Calculated properties

GaSbSeTe2 (C2, #5) was studied in r2SCAN, where its computed band gap equals 0.00 eV.
Li3PO4 (I-42m) was studied in HSE06, where its computed band gap equals 8.07 eV. When Li3PO4 (γ, Pnma) is measured, the band gap is 8.0 eV (single crystal).
Sn4Cu2VZr (P4mm, #99) (on the lattice of ZrVCu2Ge4) was studied in WC, where its computed band gap equals 0.00 eV.
Within PBEsol+SOC, Pd7Ta (Fm-3m, #225) is found to have a computed band gap of 0.00 eV.
An atomically thin sheet of PbFI (+2% uniaxial strain in its plane, at right angles to a shortest lattice vector, other dimensions held) was studied in N12-SX, where its computed band gap equals 3.20 eV.
Within HSE06, Ga2TaO4 (Imma, #74) (on the lattice of VGa2O4) is found to have a computed band gap of 0.00 eV.
Within vdW-DF2, Ga2ScYO6 (P-3, #147) is found to have a computed band gap of 2.95 eV.
H4MnO2Cl2 (C2/m, #12) (+1.5% uniaxial strain along [001]) was studied in HSE06 (remark: not the ground state), where its computed band gap equals 5.06 eV.
Within PBEsol, Y4AsSb2Se (P2/m, #10) is found to have a computed band gap of 0.00 eV.
PtTl2F6 (P-3m1) (+1.5% uniaxial strain along [1-100]) was studied in r2SCANh, where its computed band gap equals 3.54 eV.
Within HSE06, SnMnNa2O4 (P2/m, #10) (spins ferromagnetic) is found to have a computed band gap of 1.66 eV.
PtYP (P-6m2, #187) was studied in PBEsol, where its computed band gap equals 0.00 eV.
PtTeO (P4/mmm, #123) was studied in PBEsol, where its computed band gap equals 0.00 eV.
ZrCuLa3S7 (P63, #173) (+2.4% biaxial strain in the (10-10) plane) was studied in r2SCAN, where its computed band gap equals 2.13 eV.
Within HSE06, Hg5SnSe4Te2 (Pmm2) is found to have a computed band gap of 0.00 eV.
SrMgO4 (C2) (+0.5% biaxial strain in the (100) plane) was studied in TASK, where its computed band gap equals 4.45 eV.